Calculated properties

Within r2SCAN meta-GGA, gold replacing silicon (Au_Si) in 3C-carborundum (most favourable atomic arrangement for each defect charge) (remark: the spin is unsure; not checked against measurements) is found to have a relaxation volume (charge -1, Fermi level at the valence band top) of 9.3 Å³, a relaxation volume (charge -1, Fermi level at the conduction band bottom) of 9.8 Å³, a slope of the formation energy with tensile biaxial strain in the (001) plane (charge -1, Fermi level at the valence band top) of -179 meV/%, a slope of the formation energy with tensile strain under uniaxial stress along [110] (charge -1, Fermi level at the valence band top, minimum over orientations) of -108 meV/% and a slope of the formation energy with tensile strain under uniaxial stress along [110] (charge -1, Fermi level at the valence band top, maximum over orientations) of -82 meV/%. Ag-doped polar orthorhombic Hf0.5Zr0.5O2 (Pca2₁) with Ag on 6.25% of cation sites and charge-compensating vacancies on 4.69% of O sites (zero stress, one Hf15Zr15Ag2O61 SQS supercell, coherent switching path through the t-phase) was studied in r2SCAN+rVV10 (remark: the tetragonal structure is distorted), where its mean travel of the anions relative to the cations equals 0.383 Å and its effective charge of an anion over its travel equals -2.03 e. Within HSE06 hybrid DFT, the nitrogen-silicon pair (N_O–Si_Y) in cubic yttrium sesquioxide (space group Ia-3, #206) (charge -1, spin 1/2, on the Y site with 6 O at a mean 2.28 Å, about C1 symmetry, nucleus: O with 1 Si at 1.69 Å and 3 Y at 2.50 to 2.78 Å, 2.62 Å from the atom with the most spin) (remark: this charge is never the stable one) is found to have a net p spin on the atom (in its PAW sphere) of 0.008 electrons. An O atom (bonded to 2 In and 1 Ga; 3.57 Å from the defect) at interstitial H (charge +1; as a hydroxyl; nearest metals Zn at 2.2 Å, In at 2.4 Å, In at 2.6 Å, Ga at 2.6 Å and In at 2.9 Å) in a-InGaZnO (In:Ga:Zn = 3:1:1) was studied in r2SCAN meta-GGA (remark: not checked against measurements; a learned potential made the glass; without the cell's charged background, about 0.2 eV higher per unit of positive charge; with the core hole its sign may differ), where its initial-state O 1s binding-energy shift (relative to its element's mean in the defect-free film) equals -0.01 eV and its initial-state O 1s binding-energy shift (relative to the same atom without the defect) equals 0.12 eV. Within ωB97M-V/SMD//B3LYP-D4, the first transition state in the aqueous cleavage of the B-O bond of B(OH)2-OSi(OH)3 (a cluster model of borosilicate glass) by HF (no further explicit waters, etchant at 1 mol/L, associative path; at this point: B-F forms and H transfer) is found to have a B-O Wiberg bond order (bond to the leaving group) of 0.78, an intrinsic atomic orbital charge on the central B of 0.95 e, an intrinsic atomic orbital charge on the leaving O of -0.91 e and a B-F Wiberg bond order (forming bond) of 0.43. Within RPBE on r2SCAN geometries, K migration by the vacancy mechanism in RhAl (space group Pm-3m) (on Rh's site, paired with a vacancy of Rh, rich limits set by the pure elements or spontaneous vacancies, ignoring other compounds) (remark: the same calculation in r2SCAN missed its lab check; may not be converged with the cell's size; an upper bound; diffusion in real samples may be far faster) is found to have an activation energy of diffusion with equilibrium vacancies (Rh-rich) of 4.31 eV and an activation energy of diffusion with equilibrium vacancies (Al-rich) of 2.72 eV. gaseous WF5(NEt2) (name: (diethylamido)pentafluorotungsten) was studied in G0W0@ωB97X-D3(BJ)//ωB97X-D3(BJ) (remark: not checked against measurements), where its binding energy of occupied level 1 (counted from the highest, with levels of like energy grouped) equals 10.3 eV, its binding energy of occupied level 2 (counted from the highest, with levels of like energy grouped) equals 12.5 eV, its binding energy of occupied level 3 (counted from the highest, with levels of like energy grouped) equals 13.3 eV, its binding energy of occupied level 4 (counted from the highest, with levels of like energy grouped) equals 13.8 eV, its binding energy of occupied level 5 (counted from the highest, with levels of like energy grouped) equals 14.0 eV and its binding energy of occupied level 6 (counted from the highest, with levels of like energy grouped) equals 14.0 eV. the SiH3Cl* → SiH3* + Cl* step on a NiSi(111) slab with Ni/Si termination and 0.6 iPr-dad per nm² already adsorbed (1.54 nm² cell, iPr-dad: 1,4-diisopropyl-1,4-diazabutadiene) was studied in rev-vdW-DF2 (remark: not checked against measurements; an adsorbed state may be short-lived), where its reaction energy (each species adsorbed separately) equals -1.41 eV. An O atom (bonded to 2 In and 2 Zn; 3.77 Å from the defect) at an O vacancy (charge 0; the missing O was bonded to 4 In; nearest metals In at 1.4 Å, In at 2.0 Å, In at 2.4 Å, In at 2.8 Å and Zn at 3.7 Å) in amorphous In-Zn oxide (In:Zn = 2:1) was studied in HSE06 on r2SCAN geometries (remark: such values missed their lab check; a learned potential made the glass), where its quadrupole coupling C_Q of ¹⁷O equals -1.99 MHz. A vacancy of Hf next to interstitial H in HfO2 (space group Pca21) (charge -1, C1 symmetry, local vibrational mode: the highest of 3, mainly a stretch of O-H) was studied in r2SCAN meta-GGA, where its isotope shift of the harmonic wavenumber (D in place of the defect's H) equals -955.6 cm-1, its harmonic H/D wavenumber ratio (D in place of the defect's H) equals 1.374 and its isotope shift of the harmonic wavenumber (¹⁸O in place of ¹⁶O at an O 0.98 Å from the defect's H) equals -11.3 cm-1. Within r2SCAN+rVV10, SnSiSSe in SnS-type monolayer form, Si and Se up, Sn and S down (coherent switching, fixed cell) (remark: not checked against measurements; the gap closes away from the polar form, so it's sensitive to the k-mesh) is found to have a switching barrier of 538.82 meV per 4-atom cell. Within rev-vdW-DF2//r2SCAN+rVV10, Mo(CO)6 on pristine rutile-type SnO2(110) (coverage 0.78 × 10¹⁴ cm⁻², molecular state) (remark: not checked against measurements; depends on the slab's thickness) is found to have an adsorption energy (negative if bound) of -0.77 eV. Within r2SCAN+rVV10, polar orthorhombic (Pca21) HfO2 with Ce on 6.25% of the cation sites ((001) film at +3% biaxial strain, one quasi-random Hf30Ce2O64 cell, uniform polarization reversal with oxygen crossing the cation planes, through Pbcm) (remark: this method missed its lab check; real films switch at far lower fields) is found to have an intrinsic coercive field from the path's steepest slope (forward) of 15.8 MV/cm and an intrinsic coercive field from the path's steepest slope (backward) of 15.9 MV/cm. Within HSE06 hybrid DFT, a near-interfacial O vacancy in the am-Al2O3/ZnO(11-20) heterostructure (within a-Al2O3, 5.3 Å beyond interface 1, first shell of 3 Al) (remark: one site in one model) is found to have a net spin moment (charge state 0) of 0.00 μB and a shortest distance across the vacancy, Al-Al (charge state 0) of 2.80 Å. Within r2SCAN meta-GGA, a Zn atom (bonded to 5 O at 1.95 to 2.14 Å) in amorphous Ga-Zn oxide (Ga:Zn = 2:1) (defect-free, quenched sample 6) (remark: such values missed their lab check; a learned potential made the glass) is found to have a quadrupole coupling C_Q of ⁶⁷Zn of 22.2 MHz and a field-gradient asymmetry η of 0.44. A C atom (bonded to H and 2 C) of intact adsorbed hexafluoroacetylacetone (enol) on amorphous Al2O3 surface at a coverage of 7.2 F atoms per nm² (θ = 0.90 nm⁻²) was studied in r2SCAN ΔSCF on r2SCAN+rVV10 geometries (remark: its lab check passed, but had no case like this; one small patch, and a learned potential made the glass; the surface is metastable, as it has a lower form; less sure, as electrons probably drifted into a level that the hole pulls down), where its core-level C 1s binding energy (from the vacuum level of the adsorbate-free surface, calibrated to one measured line) equals 291.91 eV.